DFT results

a rock-salt MgO supercell with 6 of its 16 Mg atoms replaced by Be (SQS, no configurational averaging, zero stress, space group: P1, pseudocubic axes: a ≤ b ≤ c) was studied in r2SCAN+rVV10 (remark: not checked against measurements; the rock-salt cell is probably only metastable; the rock-salt cell is far from its ideal form; includes local shifts around the defects), where its mean polar displacement of Mg along a equals 0.001 Å, its mean polar displacement of Mg along c equals 0.056 Å and its ionic polarization from formal charges equals 18.1 μC/cm².